| Crystal | Symmetry | System | Functional | Remark | Result |
|---|---|---|---|---|---|
| free-standing (010) slab of polar orthorhombic (Pca21) ZrO2 with 6 cation layers | - | c-polar, 2×1 surface cell (54 Å²), clean faces, 1 Al_Zr + 1 H_i, both at the outermost cation layer | r2SCAN+rVV10 | not checked against measurements | avg. effective CN of Al 4.9; mean aluminum bond length ⟨d⟩ 1.844 Å; average Bader charge on the aluminum atoms 2.50 e; shortest Al–H distance 2.49 Å; bond-vector change averaged over bonds far from the dopants 0.01 Å |
| Ni | Fm-3m | kink in the A step (close-packed, with a square microfacet) on the (111) surface, unreconstructed, from the vicinal (659) surface with kinks 8.6 Å apart and terraces 8.1 Å wide | PBEsol | - | drop in kink creation energy on geometry optimisation 23 meV; broken-bond count per kink (kinked minus straight step, neighbour cut-off 2.94 Å) 1 |
| a single Au adatom on Mo(110) under 1.5% of biaxial tension | - | - | PBEsol | the same calculation in r2SCAN+rVV10 missed its lab check on metal adatoms | E_ads (vs. isolated atom, negative = bound) -4.098 eV |
| the reaction chd* → cyclo[CH2CHCHCHCHCH]* + H* on Ru(0001) precovered with 1.3 hfac per nm² | - | 1.59 nm² cell, chd: 1,3-cyclohexadiene, hfac: hexafluoroacetylacetonate | r2SCAN+rVV10//rev-vdW-DF2 | the same calculation in rev-vdW-DF2 missed its lab check on clean surfaces' barriers; any barrier to entering the layer is left out | transition-state level on the energy profile, with the gas-phase reactant as zero -3.06 eV |
| amorphous InGaZnO_x (In/Ga/Zn molar ratio 3/1/1) | - | O atom (bonded to 2 In and 2 Zn; 3.06 Å from the defect) at interstitial H (charge -1; as H on metal; nearest metals In at 1.9 Å, In at 1.9 Å, Ga at 3.2 Å, Ga at 3.3 Å and Ga at 3.3 Å) | LAK on r2SCAN geometries | such values missed their lab check; a learned potential made the glass; usually not the lowest form at this charge; the sign means little, as η is near 1 | C_Q (e²qQ/h) of ¹⁷O 2.80 MHz |
| Si | Fd-3m | iridium replacing silicon at the Frank partial dislocation bordering an inserted extra plane, Burgers vector 1/3⟨111⟩, line along ⟨110⟩, fault plane (111), core structure: 5/7 ring, with every atom fourfold, one defect per 15.4 Å of line | r2SCAN | this method missed its lab check | segregation energy from the bulk (charge state +1) to the dislocation core (charge state -1), Fermi level at mid-gap, sign chosen so that positive means attraction 1.09 eV; dislocation binding energy of the defect with charge +1, positive if attractive 0.84 eV; dislocation binding energy of the defect with charge 0, positive if attractive 1.10 eV; dislocation binding energy of the defect with charge -1, positive if attractive 1.52 eV |
| quartz-type GeO$_{2}$ | - | Gd substitutional on Ge | DD-RSH-CAM | this method missed its lab check on levels | zero-phonon line energy E_ZPL for capture of an electron by the defect with charge 0 4.62 eV; Franck–Condon shift for electron capture at charge 0 1.67 eV; mean phonon energy ħω for electron capture at q = 0 58 meV; Huang–Rhys factor (lower bound) for electron capture in the 0 charge state 28.7; classical CC-diagram barrier to nonradiative electron trapping by a defect of charge 0 1.31 eV; peak emission energy Eem for electron capture at charge 0 (if radiative) 2.95 eV |
| the reactant complex of the gas-phase ligand exchange Cu(P(CH3)3)(acac) + SiH2Cl2 → Cu(P(CH3)3)Cl + SiH2ClOC(CH3)(CHC(CH3)(O)) | - | singlet; acac: acetylacetonate | ωB97M-V//ωB97X-D3(BJ) | not checked against measurements | enthalpy relative to the separated reactants at 298 K -37.2 kJ mol⁻¹ |
| wurtzite AlN | - | Ni_Al, charge -1, spin 1, about Cs symmetry, nucleus: N with 3 Al at 1.85 Å and 1 Ni at 2.03 Å, 2.03 Å from the atom with the most spin | r2SCAN on HSE06 geometries | in a test radical the isotropic part was over 25% off the all-electron value | isotropic hyperfine parameter A_iso of ¹⁴N 8.65 MHz; nitrogen-14 anisotropic hyperfine parameter (A∥ − a)/2 2.32 MHz |
| Zn/Hf co-substituted AlN in the layered hexagonal phase, kept flat, with cation-site fractions of 16.7% and 16.7%, respectively | - | -1% biaxial strain relative to the wurtzite phase's (0001) plane, one Al32Zn8Hf8N48 SQS cell | r2SCAN | not checked against measurements | film energy relative to the wurtzite-type film 386.7 meV per formula unit |
| amorphous InGaZnO4 surface carrying 6.9 × 10¹⁴ OH/cm² | - | band of the Ga-O stretch of OH bonded to Ga (one mode per cell) at the reacting site before the step O-H* + O-SiH2(NEt2)* → (O)2SiH2* + HNEt2 (earlier: SiH2(NEt2)2 binds at O-H and loses NEt2 as HNEt2), in-plane cell area of 1.2 nm² | rev-vdW-DF2 | such values missed their lab check in r2SCAN+rVV10; one small patch, and a learned potential made the glass | harmonic wavenumber 584 cm-1 |
| amorphous In-Ga-Zn oxide (In:Ga:Zn = 1:3:2) | - | Ga atom (neighbours O at 1.83, 1.85, 1.86 and 1.87 Å; nearest metal Ga at 2.81 Å; 2.18 Å from the defect) at an O vacancy (charge +2; the missing O was bonded to 2 Ga and 1 Zn; nearest metals Ga at 2.0 Å, Zn at 2.2 Å, Ga at 2.2 Å, Ga at 2.9 Å and Ga at 2.9 Å) | r2SCAN | not checked against measurements; a learned potential made the glass; without the cell's charged background, about 0.2 eV higher per unit of positive charge; with the core hole its sign may differ | Ga 1s XPS binding energy shift (initial-state approximation) referenced to the mean of all Ga sites in the defect-free film 0.37 eV; Ga 1s binding energy shift in the initial-state approximation, relative to the same atom without the defect 0.86 eV |
| OH-terminated α-cristobalite SiO2(101) with 4.9 single Si-OH groups per nm² | - | band of the bend of OH bonded to Hf and Si (one mode per cell) at the reacting site after the step O-H* + HfCp(NMe2)3 → O-Hf(NMe2)3* + CpH, in-plane cell area of 1.6 nm² | r2SCAN+rVV10 | such values missed their lab check in r2SCAN+rVV10; the product may have lower forms | harmonic wavenumber 948 cm-1; vibrational wavenumber in the harmonic approximation with hydrogen exchanged for deuterium 763 cm-1 |
| SiC | P63mc | Ta_Si at an a-type edge threading dislocation, polytype 4H, 1/3⟨11-20⟩(1-100) slip system, ξ = [0001], minimum-energy core among those found, linear defect density of 1 per 10.1 Å | HSE06 on r2SCAN geometries | the same calculation in r2SCAN missed its lab check in Si; may not be converged with the cell's size; a better reconstructed core would probably bind less | segregation energy from the bulk (charge state +1) to the dislocation core (charge state 0), Fermi level at mid-gap, sign chosen so that positive means attraction 3.50 eV; dislocation binding energy of the defect with charge +1, positive if attractive 3.14 eV; dislocation binding energy of the defect with charge 0, positive if attractive 4.44 eV |
| AlCl3* dissociation into AlCl2* and Cl* on Al-terminated RuAl(100) with 13.0 preadsorbed F atoms per nm² | - | in-plane cell area 1.07 nm² | optB88-vdW//rev-vdW-DF2 | the same calculation in rev-vdW-DF2 missed its lab check on clean surfaces' barriers; the barrier may be too high, as the path starts above the reactants' lowest state; the saddle has no imaginary mode on a rigid slab; the surface itself rearranges; the layer rearranges into a higher form than its reference, and a lower one may exist; it binds differently on the clean surface; the clean surface's value is doubtful | ΔΔE_TS (covered − clean, each vs. gas phase) 0.79 eV |
| amorphous Ga-Zn oxide (Ga:Zn = 1:1) | - | Zn atom (bonded to 4 O; 2.99 Å from the defect) at an O vacancy (charge 0; the missing O was bonded to 2 Ga and 1 Zn; nearest metals Zn at 1.5 Å, Ga at 1.6 Å, Ga at 2.5 Å, Zn at 3.0 Å and Ga at 3.3 Å) | r2SCAN | not checked against measurements; a learned potential made the glass; with the core hole its sign may differ | Zn 1s XPS binding energy shift (initial-state approximation) referenced to the mean of all Zn sites in the defect-free film 0.27 eV; Zn 1s binding energy shift in the initial-state approximation, relative to the same atom without the defect 0.27 eV |